DFT results

Within r²SCAN, orthorhombic Sc2TaAsO8 (Cmmm) is found to have a volume of 11.2 Å³/atom.